{"formula": "Cl_Cu substitutional defect at the Σ5(310)[001] STGB in fcc Cu", "case": "one Cl atom per 0.20 nm² of boundary, pulled along its normal at 0 K with the lateral lattice held, 40-site bicrystal 3.6 Å across at its narrowest with boundaries 12 Å apart, strain counted from the clean bicrystal's length, tension positive", "xc": "RPBE", "remark": "not fully relaxed", "normal stress under 12% tensile strain [GPa]": 3.2, "normal stress under 15% tensile strain [GPa]": 3.7, "normal stress under 18% tensile strain [GPa]": 3.6}